DFT results

Q: What does r2SCAN+U give for Ba2VO9P2 (space group C2/c, No. 15)?
A: The elastic constant (C44) is 28.5 GPa, the elastic constant (C55) is 46.2 GPa, the elastic constant (C66) is 20.2 GPa, the elastic constant (C15) is -8.2 GPa, the elastic constant (C25) is -3.2 GPa and the elastic constant (C35) is -17.4 GPa.